Simulation summary

When V_Zr (q = 0) in Mg3ZrIr4 intermetallic (P4/mmm) (32-atom host supercell) is calculated with r²SCAN, the average outward displacement of the defect's nearest neighbors is -0.084 Å and the largest displacement magnitude among host-lattice atoms is 0.084 Å.
When vanadium iron molybdenum boride (VFeMo6B8) (Cm) is calculated with PET-OMat-S (machine-learned potential), the shear sound speed (polycrystalline) is 4.317 km/s and the Debye temperature from elastic constants is 664.5 K.
We ran HSE06 on a (11-20) slab of C2PSV4 (P-6m2) (slab thickness = 7.6 Å) and found that its WF is 5.12 eV.
When Hf_i (q = 0) in hafnium titanium indium carbide (Hf2Ti4In2C) (I4/mmm) (36 atoms per supercell, pure elements as reference) is calculated with BEEF-vdW (remark: doubtful: it includes the strain energy of another functional's geometry), the defect formation enthalpy ΔHf is 4.53 eV.